When triclinic C4H5BrClN3 in P-1, No. 2 (+1.5% biaxial strain in the (001) plane) is calculated with r2SCAN+rVV10, the energy relative to the unstrained cell is 0.400 meV/atom and the mean in-plane stress, positive in tension is 0.343 GPa.
We ran PET-OMat-S (machine-learned potential) on Ga3Al3N5P in Pmm2 (-1% uniaxial strain along [010]) and found that its energy relative to the unstrained cell is 0.839 meV/atom and its uniaxial stress, positive in tension is -2.173 GPa.
When tetragonal Rb2SbSeCl5 in I4mm, No. 107 (+2.25% shear strain between [110] and [001]) is calculated with DFT-LDA, the energy relative to the unstrained cell is -0.124 meV/atom and the shear stress is 0.217 GPa.
When rhombohedral MgAl10O16 in R3m, No. 160 (+1.6% uniaxial strain along [1-100]) is calculated with PET-OMAD-S (machine-learned potential), the energy relative to the unstrained cell is 2.201 meV/atom and the uniaxial stress, positive in tension is 4.742 GPa.
We ran DFT (PBEsol) on rhombohedral perovskite LaAlO3 (+2% biaxial strain in the (10-10) plane) and found that its energy relative to the unstrained cell is 8.153 meV/atom and its mean in-plane stress, positive in tension is 6.755 GPa.
We ran MACE-MPA-0 (machine-learned potential) on ZnInGeAs3 in Cm (+3% biaxial strain in the (001) plane) and found that its energy relative to the unstrained cell is 10.02 meV/atom and its mean in-plane stress, positive in tension is 2.079 GPa.
We ran DFT (PBEsol) on rhombohedral Na2ZrSeO6 in R-3, No. 148 (+1% biaxial strain in the (0001) plane) and found that its energy relative to the unstrained cell is 1.815 meV/atom and its mean in-plane stress, positive in tension is 2.920 GPa.
When tetragonal Cd2Hg2ZnSe5 in I-4m2, No. 119 (-2% uniaxial strain along [001]) is calculated with PET-OMAD-S (machine-learned potential), the energy relative to the unstrained cell is 0.877 meV/atom and the uniaxial stress, positive in tension is -0.502 GPa.